Computed values

Formula	Symmetry	System	Method	Density of states within about 0.2 eV of the Fermi level [states/eV per atom]	Mean Fermi velocity [10⁵ m/s]	Energy relative to the unstrained cell [meV/atom]	Shear stress [GPa]
ZrMoCN	P3m1, No. 156	sheared by +2.25% between the [11-20] and [1-100] axes	DFT-PBE	0.736	3.051	2.662	3.264